Calculated properties

optB86b-vdW on r2SCAN geometries run on zirconium diboride (ZrB2) (P6/mmm), Ni dopant on a Zr site, rich limits from the elemental reference phases or the onset of spontaneous vacancy formation, neglecting secondary compound phases (remark: not checked against measurements; may not be converged with the cell's size) finished: E_sol(Ni), Zr-rich, μ_Ni = E_bulk(Ni) = 4.60 eV, E_sol(Ni), B-rich, μ_Ni = E_bulk(Ni) = 1.44 eV
PBE0-D3(BJ)//ωB97X-D3(BJ) run on CHF2CF2 + CHF2 dissociation channel of the isolated CHF2CF2CHF2 molecule, parent molecule: 1,1,2,2,3,3-hexafluoropropane (remark: not checked against measurements) finished: energy required to break the bond at T = 0 K = 3.71 eV
transition-state theory on r2SCAN+rVV10 run on Cl/Si(100)-(2×1) at one Cl per dimer atom, (dimethylamino)trimethylsilane adsorbed, surface cell area 1.18 nm² (remark: not checked against measurements) finished: log10[k_des,mol (s⁻¹)] at 150 °C = 12.6
r2SCAN+rVV10//rev-vdW-DF2 run on *CHCHCHCH → *CHCHCHC + *H on t-MoSi2(112) (tetragonal phase, Si-terminated) (remark: the same calculation in rev-vdW-DF2 missed its lab check) finished: transition-state energy relative to the adsorbed reactant = 0.98 eV